Ti5Ru6W in Cmmm, keeping the WRu6Al5 lattice | r²SCAN+SOC | density of states N(E) averaged over approximately EF ± 0.4 eV: 0.542 states/eV per atom
Al6IrNiPt2 in P3m1 | HSE06 | average volume per atom: 15.3 Å3/atom